Crystal & System & Method & Remark & Transition level above valence band (0/-2) [eV] & Pressure coefficient of the transition level's height above the valence band (0/-2) [meV/GPa] & Pressure coefficient of the transition level's depth below the conduction band (0/-2) [meV/GPa] \\
\hline
monoclinic HfO$_2$ & complex formed by In incorporated on the Hf sublattice and In incorporated on the Hf sublattice (InHf–InHf), most stable geometry for each charge state & HSE & the pair may not be bound; its two charges lie on unlike sites or axes; not checked against measurements & 1.30 & 6 & -5 \\